Relaxed structures from a DFT study of these cases:
- dichlorobis(cyclopentadienyl)hafnium adsorbed on a full inhibitor layer of aniline (bound by aniline → C6H6N* + ½ H2; 2.7 per nm²) on bare W(110)
- the reaction HfCp2Cl2 → Hf(C5H5)2Cl* + Cl* (HfCp2Cl2 = dichlorobis(cyclopentadienyl)hafnium) at a full inhibitor layer of aniline (bound by aniline → C6H6N* + ½ H2; 2.7 per nm²) on bare W(110)
- the reaction [C6H6N]* + HfCp2Cl2 → Cl* + [C6H6N]Hf(C5H5)2Cl* (HfCp2Cl2 = dichlorobis(cyclopentadienyl)hafnium) at a full inhibitor layer of aniline (bound by aniline → C6H6N* + ½ H2; 2.7 per nm²) on bare W(110)
- the reaction HfCp2Cl2 → C10H9Cl2Hf* + H* (by C-H scission; HfCp2Cl2 = dichlorobis(cyclopentadienyl)hafnium) at a full inhibitor layer of aniline (bound by aniline → C6H6N* + ½ H2; 2.7 per nm²) on bare W(110)
- dichlorobis(cyclopentadienyl)hafnium adsorbed on a full inhibitor layer of aniline (bound by aniline → C6H6N* + ½ H2; 2.7 per nm²), less one molecule per cell, on bare W(110)
- the reaction HfCp2Cl2 → C10H9Cl2Hf* + H* (by C-H scission; HfCp2Cl2 = dichlorobis(cyclopentadienyl)hafnium) at a full inhibitor layer of aniline (bound by aniline → C6H6N* + ½ H2; 2.7 per nm²), less one molecule per cell, on bare W(110)
- the reaction [C6H6N]* + HfCp2Cl2 → Cl* + [C6H6N]Hf(C5H5)2Cl* (HfCp2Cl2 = dichlorobis(cyclopentadienyl)hafnium) at a full inhibitor layer of aniline (bound by aniline → C6H6N* + ½ H2; 2.7 per nm²), less one molecule per cell, on bare W(110)

They can include metastable forms and reference structures, such as a clean host or a free molecule. Learned potentials proposed many of the starting structures, and made any amorphous part.

A slab (C28Cl2H28HfN3W84), relaxed in r2SCAN+rVV10 with the first 42 atoms held:
146
Lattice="12.9382 0 0 -5.9863 11.47 0 0 0 27.5" pbc="T T F"
W 3.862 0.273 6
W 11.586 0.819 6
W 6.373 1.365 6
W 1.159 1.912 6
W 8.883 2.458 6
W 3.669 3.004 6
W -1.545 3.55 6
W 6.179 4.096 6
W 0.965 4.643 6
W 8.69 5.189 6
W 3.476 5.735 6
W -1.738 6.281 6
W 5.986 6.827 6
W 0.772 7.374 6
W 8.497 7.92 6
W 3.283 8.466 6
W -1.931 9.012 6
W 5.793 9.558 6
W 0.579 10.104 6
W -4.635 10.651 6
W 3.09 11.197 6
W 0 0 8.235
W 7.724 0.546 8.235
W 2.51 1.092 8.235
W 10.235 1.639 8.235
W 5.021 2.185 8.235
W -0.193 2.731 8.235
W 7.531 3.277 8.235
W 2.317 3.823 8.235
W 10.042 4.37 8.235
W 4.828 4.916 8.235
W -0.386 5.462 8.235
W 7.338 6.008 8.235
W 2.124 6.554 8.235
W -3.09 7.101 8.235
W 4.635 7.647 8.235
W -0.579 8.193 8.235
W 7.145 8.739 8.235
W 1.931 9.285 8.235
W -3.283 9.832 8.235
W 4.441 10.378 8.235
W -0.772 10.924 8.235
W 3.873 0.277 10.441
W 0.75 7.394 10.44
W 3.282 8.452 10.436
W 0.591 10.105 10.437
W 3.113 11.175 10.422
W 11.592 0.839 10.454
W 6.359 1.362 10.469
W 1.155 1.915 10.521
W 8.896 2.474 10.497
W 3.641 3.011 10.477
W -1.532 3.563 10.466
W 6.203 4.077 10.465
W 0.96 4.642 10.506
W 8.69 5.171 10.46
W 3.461 5.741 10.477
W -1.76 6.277 10.484
W 5.998 6.817 10.463
W 8.492 7.915 10.481
W -1.924 9.031 10.473
W 5.807 9.547 10.513
W -4.632 10.649 10.503
W 7.848 0.518 12.618
W 10.261 1.673 12.586
W 4.853 4.873 12.635
W -0.428 5.554 12.636
W 2.078 6.56 12.625
W -3.113 7.167 12.597
W -0.625 8.267 12.636
W -3.3 9.828 12.634
W 4.411 10.408 12.572
W 2.619 1.065 12.697
W 5.024 2.173 12.656
W -0.136 2.727 12.71
W 7.518 3.249 12.724
W 7.332 5.994 12.656
W 4.595 7.648 12.689
W 1.92 9.243 12.652
W -0.704 10.947 12.704
W 2.308 3.902 12.846
W 9.985 4.364 12.807
W 7.088 8.678 12.757
W 6.809 11.452 12.808
H -1.209 4.08 13.584
N 6.263 2.131 14.373
N 2.675 5.549 14.387
N 1.088 3.101 14.467
C 6.564 0.718 14.556
C 4.025 6.022 14.564
C -5.101 10.364 14.646
C -3.742 11.006 14.609
C 1.079 1.71 14.708
C -0.024 9.786 14.728
C 2.368 10.473 14.737
C 7.97 0.415 14.785
C 2.321 0.994 14.836
C 5.03 5.008 14.807
C 6.426 5.456 14.784
C 6.748 6.874 14.823
C 5.657 7.85 14.835
C 1.399 9.415 14.843
C -0.456 11.185 14.844
C -0.192 1.085 14.95
C 4.287 7.414 14.859
C 9.806 4.636 15.009
H 7.848 9.343 15.034
C 6.677 11.148 15.04
H -0.725 9.055 15.143
H 3.379 10.261 15.097
H -2.964 10.44 15.132
H 6.072 2.64 15.237
H 0.67 3.652 15.214
H 2.121 5.528 15.242
H 11.922 1.704 15.274
H 7.142 4.809 15.283
Cl -0.219 6.022 15.259
H -3.399 6.844 15.285
H 3.524 8.022 15.325
H 5.846 8.785 15.346
H 8.566 1.118 15.354
H 4.735 4.153 15.411
H 7.61 7.139 15.414
H 1.632 8.536 15.436
H 3.077 1.415 15.491
H 5.822 10.689 15.516
H -1.306 11.456 15.459
C 9.477 5.846 15.717
H 9.931 2.586 15.872
C 9.69 3.63 16.013
C 8.982 5.556 17.016
Hf -1.59 5.2 17.113
C 9.161 4.167 17.224
H -0.103 8.032 17.301
Cl -0.456 3.111 17.544
H 8.563 6.257 17.721
C -0.539 7.334 18
H 8.913 3.612 18.119
H -2.653 8.004 18.091
C -1.888 7.312 18.405
H 1.163 5.98 18.482
C 0.129 6.257 18.624
C -2.052 6.227 19.313
C -0.803 5.588 19.452
H -2.966 5.952 19.818
H -0.602 4.711 20.047

A slab (C28Cl2H28HfN3W84), relaxed in r2SCAN+rVV10 with the first 42 atoms held:
146
Lattice="12.9382 0 0 -5.9863 11.47 0 0 0 27.5" pbc="T T F"
W 3.862 0.273 6
W 11.586 0.819 6
W 6.373 1.365 6
W 1.159 1.912 6
W 8.883 2.458 6
W 3.669 3.004 6
W -1.545 3.55 6
W 6.179 4.096 6
W 0.965 4.643 6
W 8.69 5.189 6
W 3.476 5.735 6
W -1.738 6.281 6
W 5.986 6.827 6
W 0.772 7.374 6
W 8.497 7.92 6
W 3.283 8.466 6
W -1.931 9.012 6
W 5.793 9.558 6
W 0.579 10.104 6
W -4.635 10.651 6
W 3.09 11.197 6
W 0 0 8.235
W 7.724 0.546 8.235
W 2.51 1.092 8.235
W 10.235 1.639 8.235
W 5.021 2.185 8.235
W -0.193 2.731 8.235
W 7.531 3.277 8.235
W 2.317 3.823 8.235
W 10.042 4.37 8.235
W 4.828 4.916 8.235
W -0.386 5.462 8.235
W 7.338 6.008 8.235
W 2.124 6.554 8.235
W -3.09 7.101 8.235
W 4.635 7.647 8.235
W -0.579 8.193 8.235
W 7.145 8.739 8.235
W 1.931 9.285 8.235
W -3.283 9.832 8.235
W 4.441 10.378 8.235
W -0.772 10.924 8.235
W 0.756 7.389 10.448
W 3.289 8.451 10.436
W 0.591 10.102 10.434
W 3.119 11.171 10.418
W 3.87 0.262 10.454
W 11.589 0.842 10.456
W 6.354 1.362 10.46
W 1.157 1.927 10.499
W 8.898 2.474 10.489
W 3.64 3.006 10.482
W -1.552 3.568 10.453
W 6.209 4.077 10.458
W 0.962 4.646 10.495
W 8.691 5.178 10.475
W 3.459 5.74 10.483
W -1.764 6.281 10.491
W 6.001 6.824 10.469
W 8.492 7.921 10.496
W -1.921 9.025 10.472
W 5.803 9.546 10.504
W -4.63 10.651 10.489
W 7.852 0.531 12.558
W 10.237 1.706 12.635
W 4.858 4.84 12.612
W -0.413 5.533 12.649
W 2.108 6.56 12.636
W -3.097 7.159 12.628
W -0.602 8.257 12.623
W 4.414 10.408 12.563
W 12.867 0.07 12.673
W 2.616 1.072 12.696
W 5.047 2.143 12.653
W -0.19 2.808 12.664
W 7.504 3.269 12.72
W 7.322 6.005 12.661
W 4.638 7.618 12.725
W 1.94 9.226 12.664
W -3.33 9.833 12.702
W -0.683 10.92 12.718
W 2.258 3.851 12.844
W 9.999 4.404 12.832
W 7.121 8.778 12.777
H 10.999 2.966 13.811
N 6.341 2.126 14.359
N 0.998 2.826 14.438
N 2.679 5.507 14.38
C 6.704 0.732 14.539
C 1.122 1.397 14.608
C 4.048 5.911 14.555
C 2.539 10.516 14.641
C 8.126 0.461 14.716
C 0.156 9.794 14.75
C -3.444 10.834 14.738
C 2.439 0.839 14.849
C 4.967 4.816 14.782
C 6.385 5.136 14.771
C 6.834 6.494 14.841
C 5.843 7.574 14.814
C 1.584 9.445 14.838
C -4.653 9.968 14.791
C -0.294 11.186 14.846
C -0.043 0.597 14.894
C 9.812 5.127 14.946
C 4.422 7.284 14.87
C 7.002 10.659 14.918
H -2.544 7.318 15.013
H 3.569 10.322 14.978
H 11.991 1.083 15.229
H 6.098 2.601 15.23
H 7.062 4.401 15.189
H 2.131 5.507 15.237
Cl -0.079 5.835 15.215
H -0.517 9.05 15.19
H 8.751 1.161 15.265
H 0.672 3.31 15.274
H 4.592 3.951 15.322
H -2.603 10.404 15.273
H 7.728 6.683 15.406
H 3.745 7.926 15.421
H 6.137 8.454 15.366
H -4.535 9.078 15.407
H 6.161 10.146 15.364
H 3.099 1.384 15.518
C -3.002 6.456 15.513
H 1.856 8.592 15.452
H -1.115 11.461 15.5
H 9.064 3.308 15.985
C 9.254 4.372 16.023
C 9.374 6.513 16.813
Hf -1.568 5.193 17.027
Cl -1.192 2.818 17.176
C 8.979 5.194 17.154
H -3.657 7.391 17.434
H 0.993 7.057 17.55
H 8.518 4.881 18.08
C 0.236 6.587 18.158
H -1.369 8.125 18.186
C -1.02 7.146 18.479
H 1.117 4.595 18.615
C 0.305 5.297 18.721
C -1.721 6.205 19.282
C -0.904 5.065 19.427
H -2.703 6.34 19.707
H -1.163 4.159 19.95

A slab (C18H18N3W84), relaxed in r2SCAN+rVV10 with the first 42 atoms held:
123
Lattice="12.9382 0 0 -5.9863 11.47 0 0 0 22.5" pbc="T T F"
W 3.862 0.273 6
W 11.586 0.819 6
W 6.373 1.365 6
W 1.159 1.912 6
W 8.883 2.458 6
W 3.669 3.004 6
W -1.545 3.55 6
W 6.179 4.096 6
W 0.965 4.643 6
W 8.69 5.189 6
W 3.476 5.735 6
W -1.738 6.281 6
W 5.986 6.827 6
W 0.772 7.374 6
W 8.497 7.92 6
W 3.283 8.466 6
W -1.931 9.012 6
W 5.793 9.558 6
W 0.579 10.104 6
W -4.635 10.651 6
W 3.09 11.197 6
W 0 0 8.235
W 7.724 0.546 8.235
W 2.51 1.092 8.235
W 10.235 1.639 8.235
W 5.021 2.185 8.235
W -0.193 2.731 8.235
W 7.531 3.277 8.235
W 2.317 3.823 8.235
W 10.042 4.37 8.235
W 4.828 4.916 8.235
W -0.386 5.462 8.235
W 7.338 6.008 8.235
W 2.124 6.554 8.235
W -3.09 7.101 8.235
W 4.635 7.647 8.235
W -0.579 8.193 8.235
W 7.145 8.739 8.235
W 1.931 9.285 8.235
W -3.283 9.832 8.235
W 4.441 10.378 8.235
W -0.772 10.924 8.235
W -1.562 3.562 10.442
W 0.761 7.398 10.445
W 3.29 8.441 10.449
W 0.589 10.101 10.434
W 3.12 11.163 10.418
W 3.867 0.263 10.457
W 11.59 0.841 10.463
W 6.352 1.364 10.462
W 1.157 1.931 10.508
W 8.885 2.456 10.471
W 3.64 3.007 10.492
W 6.207 4.08 10.472
W 0.964 4.65 10.496
W 8.686 5.177 10.462
W 3.462 5.74 10.495
W -1.748 6.297 10.465
W 6.001 6.819 10.479
W 8.492 7.922 10.497
W -1.92 9.03 10.474
W 5.804 9.545 10.508
W -4.627 10.656 10.498
W 7.853 0.525 12.556
W 10.245 1.707 12.614
W 10.011 4.368 12.61
W 4.85 4.842 12.631
W -0.435 5.52 12.58
W -3.093 7.129 12.622
W -0.612 8.231 12.647
W 4.411 10.398 12.569
W 12.853 0.094 12.691
W 2.629 1.067 12.714
W 5.048 2.142 12.658
W -0.212 2.815 12.685
W 7.521 3.266 12.727
W 7.369 6.003 12.719
W 2.07 6.545 12.68
W 4.647 7.609 12.74
W 1.936 9.225 12.671
W -3.327 9.819 12.708
W -0.676 10.916 12.713
W 7.135 8.771 12.762
W 2.254 3.876 12.875
N 6.341 2.126 14.361
N 2.667 5.551 14.449
C 6.711 0.736 14.54
N 0.985 2.882 14.454
C 1.108 1.454 14.62
C 4.059 5.935 14.6
C 2.558 10.535 14.624
C 8.134 0.476 14.712
C 0.184 9.792 14.747
C -3.465 10.895 14.716
C 4.973 4.828 14.814
C 6.402 5.123 14.838
C 5.913 7.56 14.821
C 1.614 9.455 14.837
C -4.681 10.033 14.775
C -0.28 11.18 14.84
C -0.06 0.666 14.931
C 2.429 0.896 14.855
C 6.889 6.464 14.906
C 4.478 7.303 14.889
C 6.976 10.727 14.935
H 3.593 10.347 14.952
H 6.093 2.598 15.231
H 7.062 4.364 15.246
H -0.485 9.042 15.18
H -2.622 10.455 15.237
H 8.751 1.188 15.255
H 11.979 1.16 15.277
H 0.664 3.375 15.285
H 4.586 3.963 15.343
H 2.13 5.574 15.313
H 6.218 8.459 15.339
H 3.83 7.968 15.448
H -4.555 9.151 15.399
H 6.141 10.2 15.377
H 3.087 1.421 15.542
H 7.801 6.641 15.464
H 1.895 8.615 15.463
H -1.1 11.443 15.5

A slab (C28Cl2H28HfN3W84), relaxed in r2SCAN+rVV10 with the first 42 atoms held:
146
Lattice="12.9382 0 0 -5.9863 11.47 0 0 0 27.5" pbc="T T F"
W 3.862 0.273 6
W 11.586 0.819 6
W 6.373 1.365 6
W 1.159 1.912 6
W 8.883 2.458 6
W 3.669 3.004 6
W -1.545 3.55 6
W 6.179 4.096 6
W 0.965 4.643 6
W 8.69 5.189 6
W 3.476 5.735 6
W -1.738 6.281 6
W 5.986 6.827 6
W 0.772 7.374 6
W 8.497 7.92 6
W 3.283 8.466 6
W -1.931 9.012 6
W 5.793 9.558 6
W 0.579 10.104 6
W -4.635 10.651 6
W 3.09 11.197 6
W 0 0 8.235
W 7.724 0.546 8.235
W 2.51 1.092 8.235
W 10.235 1.639 8.235
W 5.021 2.185 8.235
W -0.193 2.731 8.235
W 7.531 3.277 8.235
W 2.317 3.823 8.235
W 10.042 4.37 8.235
W 4.828 4.916 8.235
W -0.386 5.462 8.235
W 7.338 6.008 8.235
W 2.124 6.554 8.235
W -3.09 7.101 8.235
W 4.635 7.647 8.235
W -0.579 8.193 8.235
W 7.145 8.739 8.235
W 1.931 9.285 8.235
W -3.283 9.832 8.235
W 4.441 10.378 8.235
W -0.772 10.924 8.235
W 11.588 0.841 10.436
W 3.29 8.446 10.447
W 0.587 10.102 10.435
W 3.109 11.167 10.416
W 3.861 0.281 10.464
W 6.342 1.364 10.461
W 1.146 1.911 10.5
W 8.884 2.459 10.468
W 3.643 3.012 10.462
W -1.537 3.578 10.479
W 6.198 4.088 10.48
W 0.971 4.664 10.482
W 8.697 5.184 10.489
W 3.468 5.757 10.475
W -1.744 6.296 10.492
W 6.001 6.822 10.464
W 0.755 7.391 10.464
W 8.489 7.918 10.501
W -1.929 9.032 10.489
W 5.813 9.563 10.498
W -4.62 10.653 10.507
W 7.844 0.523 12.59
W 10.236 1.677 12.581
W -0.176 2.757 12.637
W 2.351 3.828 12.639
W 9.984 4.299 12.646
W 4.804 4.918 12.644
W 4.425 10.444 12.565
W 2.611 1.125 12.741
W 5.032 2.168 12.658
W 7.531 3.256 12.702
W -0.364 5.51 12.677
W 7.326 5.972 12.737
W 2.07 6.534 12.71
W -3.035 7.156 12.65
W 4.637 7.708 12.668
W -0.575 8.255 12.658
W 7.123 8.719 12.749
W 1.947 9.233 12.674
W -3.272 9.827 12.656
W -0.677 10.935 12.721
W 12.825 0.019 12.771
N 3.157 5.436 14.286
N 6.261 2.111 14.375
C 6.609 0.705 14.544
Cl -2.151 5.608 14.621
C 4.426 6.074 14.572
C -3.695 11.106 14.612
C 8.035 0.457 14.749
C 0.086 1.445 14.668
C 0.131 9.745 14.697
C 2.486 10.53 14.7
C -5.077 10.568 14.713
C 5.588 5.241 14.799
C 7.003 7.287 14.839
C 4.473 7.5 14.817
C 5.793 8.114 14.784
C 1.564 9.435 14.849
C -0.371 11.126 14.844
C 12.743 0.015 14.921
C 2.518 1.03 15.007
H -0.719 2.094 15.034
H 2.858 4.802 15.035
C 6.894 5.853 14.954
H -2.915 10.427 14.987
H 3.514 10.362 15.046
C 1.429 1.918 15.066
H -0.534 8.973 15.108
H 7.782 9.613 15.216
H 8.621 1.19 15.296
H 6.066 2.589 15.255
H 5.422 4.277 15.258
H 7.887 7.703 15.308
H 5.832 9.087 15.259
H 0.826 3.772 15.363
H 3.672 7.982 15.361
H 3.448 1.334 15.471
H 7.652 5.33 15.523
H 1.825 8.589 15.476
H 5.909 11.198 15.533
H -1.18 11.333 15.539
N 1.513 3.125 15.755
H 1.136 5.92 15.888
C 1.335 5.744 16.939
H 3.508 6.18 17.13
H -0.013 1.076 17.326
H 2.54 0.283 17.481
Cl 4.466 3.259 17.49
C 2.574 5.896 17.591
H -0.656 5.093 17.689
Hf 2.056 3.425 17.76
C 0.385 5.3 17.89
C 0.687 1.348 18.1
C 2.035 0.93 18.181
C 2.392 5.567 18.959
C 1.034 5.224 19.146
C 0.43 2.208 19.19
C 2.605 1.512 19.337
H -0.51 2.691 19.406
H 3.629 1.403 19.657
H 3.16 5.578 19.719
C 1.622 2.304 19.961
H 0.574 4.945 20.08
H 1.754 2.881 20.863

A slab (C28Cl2H28HfN3W84), relaxed in r2SCAN+rVV10 with the first 42 atoms held:
146
Lattice="12.9382 0 0 -5.9863 11.47 0 0 0 27.5" pbc="T T F"
W 3.862 0.273 6
W 11.586 0.819 6
W 6.373 1.365 6
W 1.159 1.912 6
W 8.883 2.458 6
W 3.669 3.004 6
W -1.545 3.55 6
W 6.179 4.096 6
W 0.965 4.643 6
W 8.69 5.189 6
W 3.476 5.735 6
W -1.738 6.281 6
W 5.986 6.827 6
W 0.772 7.374 6
W 8.497 7.92 6
W 3.283 8.466 6
W -1.931 9.012 6
W 5.793 9.558 6
W 0.579 10.104 6
W -4.635 10.651 6
W 3.09 11.197 6
W 0 0 8.235
W 7.724 0.546 8.235
W 2.51 1.092 8.235
W 10.235 1.639 8.235
W 5.021 2.185 8.235
W -0.193 2.731 8.235
W 7.531 3.277 8.235
W 2.317 3.823 8.235
W 10.042 4.37 8.235
W 4.828 4.916 8.235
W -0.386 5.462 8.235
W 7.338 6.008 8.235
W 2.124 6.554 8.235
W -3.09 7.101 8.235
W 4.635 7.647 8.235
W -0.579 8.193 8.235
W 7.145 8.739 8.235
W 1.931 9.285 8.235
W -3.283 9.832 8.235
W 4.441 10.378 8.235
W -0.772 10.924 8.235
W 11.587 0.838 10.436
W 3.289 8.447 10.448
W 0.587 10.105 10.435
W 3.107 11.169 10.416
W 3.86 0.283 10.468
W 6.341 1.367 10.466
W 1.147 1.908 10.501
W 8.882 2.459 10.469
W 3.644 3.014 10.469
W -1.535 3.575 10.479
W 6.194 4.088 10.481
W 0.971 4.661 10.482
W 8.703 5.182 10.476
W 3.467 5.76 10.478
W -1.741 6.296 10.489
W 6.001 6.821 10.464
W 0.753 7.392 10.458
W 8.495 7.923 10.492
W -1.928 9.033 10.489
W 5.811 9.558 10.503
W -4.621 10.65 10.507
W 7.841 0.531 12.591
W 10.237 1.675 12.58
W -0.173 2.75 12.64
W 2.342 3.828 12.647
W 9.987 4.298 12.639
W 4.42 10.435 12.568
W 2.608 1.128 12.746
W 5.029 2.17 12.668
W 7.521 3.269 12.716
W 4.819 4.908 12.673
W -0.38 5.505 12.673
W 7.345 5.98 12.678
W 2.052 6.55 12.694
W -3.033 7.156 12.651
W 4.642 7.683 12.683
W -0.575 8.26 12.654
W 7.121 8.701 12.749
W 1.947 9.24 12.669
W -3.277 9.828 12.66
W -0.679 10.938 12.723
W 12.817 0.01 12.765
N 3.021 5.475 14.289
N 6.276 2.119 14.375
C 6.619 0.713 14.554
Cl -2.159 5.603 14.624
C 4.319 6.055 14.581
C -3.691 11.084 14.614
C 0.053 1.391 14.684
C 0.114 9.758 14.712
C -5.067 10.519 14.682
C 2.479 10.52 14.713
C 8.039 0.451 14.755
C 5.393 5.126 14.838
C 6.961 7.088 14.844
C 4.448 7.474 14.833
C 5.807 7.996 14.796
C -0.372 11.143 14.849
C 6.754 5.658 14.9
C 1.545 9.435 14.851
C 6.746 11.418 14.905
C 2.489 1.013 15.02
H 2.686 4.864 15.041
H -2.906 10.421 15.005
C 1.383 1.876 15.098
H -0.763 2.018 15.058
H -0.556 8.994 15.126
H 3.504 10.341 15.06
H 6.074 2.613 15.245
H 7.806 9.554 15.173
H 8.637 1.182 15.291
H 7.861 7.446 15.329
H 5.912 8.957 15.287
H 0.748 3.716 15.4
H 5.141 4.236 15.405
H 7.501 5.087 15.44
H 3.677 8.011 15.369
H 3.41 1.326 15.495
H 1.803 8.576 15.461
H 5.916 11.107 15.529
H -1.186 11.362 15.534
N 1.449 3.081 15.788
H 0.999 5.865 15.944
C 1.221 5.688 16.989
H 3.401 6.112 17.133
H -0.185 1.081 17.322
H 2.346 0.221 17.488
Cl 4.357 3.165 17.623
C 2.475 5.836 17.614
Hf 1.946 3.366 17.81
H -0.758 5.051 17.783
C 0.289 5.253 17.961
C 0.514 1.324 18.107
C 1.85 0.869 18.193
C 2.319 5.516 18.988
C 0.269 2.174 19.206
C 0.964 5.179 19.204
C 2.422 1.418 19.364
H -0.661 2.678 19.421
H 3.439 1.278 19.693
H 3.102 5.525 19.73
C 1.455 2.228 19.989
H 0.521 4.907 20.149
H 1.593 2.788 20.901
